Computed values

According to r2SCAN, C trapped at a vacancy of N in TaN (space group P-62m) (C next to 5 Ta) (remark: rough, from a coarse k-mesh) has a relaxation volume ΔV_rel of 1.1 Å³. At the r²SCAN+rVV10 level, SnS-type SnGeTe2 monolayer, GeTe side up and SnTe side down (homogeneous ferroelectric switching, lattice constants fixed, s the path length over all atoms) (remark: not checked against measurements) shows a metal off-centering along the armchair direction at s = 0.08 Å of 0.30 angstrom, a metal off-centering along the armchair direction at s = 0.18 Å of 0.25 angstrom, a metal off-centering along the armchair direction at s = 0.27 Å of 0.18 angstrom, a metal off-centering along the armchair direction at s = 0.38 Å of 0.09 angstrom and a metal off-centering along the armchair direction at s = 0.48 Å of 0.00 angstrom.